Computed values

* trigonal ordered In0.5Ga0.5S [P-3m1, no. 164], two-dimensional (2D) nanosheet, 2 layers: PBE+D3 electron affinity 4.4 eV
* tetragonal RbInS2 [I-42d, no. 122], (1 1 0) surface, 5.2 Å film: DFT-PBEsol electron affinity 2.2 eV
* ordered Mg0.5Zn0.5Se, (11-20) surface slab, about 8 Å thick ({110} on the underlying cubic axes), with O for the outermost Se: PBE+D3 electron affinity 3.7 eV
* wurtzite ZnS [P63mc], (10-10) surface, 13.1 Å film: HSE06@PBE electron affinity 3.3 eV; vs measured: ZnS (zincblende, F-43m): electron affinity = 3.9 eV